Computed values

H-covered Si(001)-2×1, strained by −3.0% in its plane, reaction SiCl2(g) + H* → SiHCl2* (insertion in a surface bond) at a surface Si atom, 2.22 nm² cell; rev-vdW-DF2//r²SCAN+rVV10 (remark: not checked against measurements); activation barrier relative to the adsorbed state: 0.58 eV; E_TS relative to separated reactants: 0.12 eV; reverse barrier height E_b,rev: 1.82 eV; energetic span δE, max(E_j − E_i) with state j after state i: 0.58 eV
c-[C(C(CH2)(CH3))CHCHC(CH3)CHCH]* + O* → c-[C(C(CH)(CH3))CHCHC(CH3)CHCH]* + OH* on Ru(0001); r²SCAN+rVV10//rev-vdW-DF2 (remark: not checked against measurements); reaction energy for separately adsorbed reactants and products: 0.57 eV